the RPA on formation and cohesion (on r2SCAN's orbitals) predicts that Al$_4$GeO$_8$ (C2/m, no. 12) has a RPA cohesive energy of 5.84 eV/atom and a RPA energy of formation ΔE$_f$ of -3.04 eV/atom.
PBEsol+DMFT at 600 K, paramagnetic gives eta-Mn$_3$N$_2$ a largest instantaneous local magnetic moment along one axis from DMFT of 4.28 Bohr magnetons, a maximum single-axis long-lived local moment of the paramagnetic phase from DMFT of 4.17 Bohr magnetons and a theoretical paramagnetic-phase band gap from dynamical mean-field theory of 0.0 eV.
hybrid DFT (HSE06) gives calcite-type InBO$_3$ a theoretical minimum direct band gap of 5.28 eV.
r2SCAN+rVV10 gives a (001)-oriented surface of tetragonal SnO a surface formation energy of 0.27 J/m^2.